At the transition-state theory on optB88-vdW//r²SCAN+rVV10 level, tetrakis(dimethylamido)hafnium adsorbed on a full inhibitor layer of (tert-butyl)(dimethylamino)dimethylsilane (bound by SiMe2(tBu)(NMe2) → SiC8H20N* + ½ H2; 2.0 per nm²) on pristine W(110) (in-plane cell area 1.48 nm²) (remark: not checked against measurements; with estimated vibrations) shows a Arrhenius activation energy of molecular desorption (250 °C) of 0.84 eV, a log10 of the rate constant of molecular desorption in s⁻¹ (150 °C) of 9.1, a log10 of the rate constant of molecular desorption in s⁻¹ (250 °C) of 11.0 and a log10 of the rate constant of molecular desorption in s⁻¹ (350 °C) of 12.3.

At the ωB97M-V//r²SCAN+rVV10 level, the reaction Hf(NMe2)4 → HfC8H24N4(H)* (in which the surface's O-H bond parts, with what it took from the surface in brackets; Hf(NMe2)4 = tetrakis(dimethylamido)hafnium) at a full inhibitor layer of p-toluidine (bound by toluidine + OH* → C7H8N* + H2O; 4.2 per nm²) on a-HfO2 with a surface OH coverage of 6.7 per nm² (in-plane cell area 1.19 nm²) (remark: not checked against measurements; a higher saddle may lie on the way; one patch of a glass that a learned potential made) shows a transition-state energy (relative to the separated reactants) of 2.45 eV and an activation barrier (from the adsorbed state) of 3.22 eV.

At the r²SCAN+rVV10 level, bis(ethylbenzene)molybdenum adsorbed on dried amorphous SiO2, with strained, exposed Si and 1.4 free OH per nm² (1.45 nm² cell) (remark: not checked against measurements; one patch of a glass that a learned potential made; the slab has a lower form) shows a molecular adsorption energy (negative if bound) of -1.09 eV.

At the r²SCAN+rVV10 level, tetrakis(dimethylamido)hafnium adsorbed on a full inhibitor layer of butanoic acid (bound by nPrCOOH → C4H7O2* + ½ H2; 6.1 per nm²) on pristine Cu(111) (in-plane cell area 1.48 nm²) shows a shortest distance from the molecule's Hf to an inhibitor's H of 3.14 Å, a height of the precursor's Hf above the undisturbed layer's top heavy atom of 3.7 Å and a net Bader charge of the adsorbed molecule of 0.01 e.

At the transition-state theory on r²SCAN+rVV10 level, the reaction Co(C5H5)(CO)* + H2 → Co(C5H5)(CO)(H2) (which leaves the surface, with the co-reactant's H-H bond parted) on amorphous Si3N4 with 4.3 NH2 and 4.3 NH per nm², carrying the product of CoCp(CO)2 → Co(C5H5)(CO)* + CO (in-plane cell area 1.16 nm², pressure of the gas 10 Pa) (remark: not checked against measurements; a structure isn't fully relaxed; its edge-sharing tetrahedra may be unusually reactive; one patch of a glass that a learned potential made; the precursor's own reaction is doubtful; the slab has a lower form) shows a Arrhenius activation energy of desorption of the gaseous product (250 °C) of 0.44 eV, a log10 of the prefactor of desorption of the gaseous product in s⁻¹ (250 °C) of 16.9 and a log10 of the rate constant of desorption of the gaseous product in s⁻¹ (250 °C) of 12.6.

At the rev-vdW-DF2//r²SCAN+rVV10 level, the reaction [C12H28NSi]* + HfCl4 → Cl* + [C12H28NSi]HfCl3* at a full inhibitor layer of (dimethylamino)dimethyl(octyl)silane (bound by SiMe2(nOct)(NMe2) → SiC12H28N* + ½ H2; 1.9 per nm²) on pristine Ru(0001) (in-plane cell area 1.57 nm²) (remark: not checked against measurements) shows a reaction energy (from the separated reactants to the adsorbed products) of 0.30 eV.

At the transition-state theory on optB88-vdW//r²SCAN+rVV10 level, the reaction LaCp3 → La(C5H5)2* + C5H5* (LaCp3 = tris(cyclopentadienyl)lanthanum) on bare TiN(100) (1.16 nm² cell, gas at 10 Pa) (remark: r2SCAN+rVV10 missed its lab check on sticking probabilities; crowded by its periodic images; the path was followed in a higher electronic state; with estimated vibrations) shows a log10 of the rate constant of the reaction from the adsorbed state in s⁻¹ (250 °C) of 10.4.

At the rev-vdW-DF2//r²SCAN+rVV10 level, the reaction MoCl5 → MoCl4* + Cl* at a full inhibitor layer of trimethoxy(propyl)silane (bound by Si(nPr)(OMe)3 + H* → SiC5H13O2* + CH4O; 2.0 per nm²) on amorphous WO3 with 4.1 OH per nm² (a model of tungsten's native oxide) (1.46 nm² cell) (remark: not checked against measurements; one patch of a glass that a learned potential made) shows a reaction energy (from the separated reactants to the adsorbed products) of -0.32 eV.

At the rev-vdW-DF2//r²SCAN+rVV10 level, the reaction Si-H* + MoF6 → Si-F* + MoHF5 on H-terminated 4H-SiC(0001) (one H per surface Si atom) (in-plane cell area 0.98 nm²) (remark: r2SCAN+rVV10 missed its lab check on barriers; an electron probably moves on adsorption; on the hexagonally stacked one of this polytype's two terraces) shows an activation barrier (from the adsorbed state) of 1.37 eV.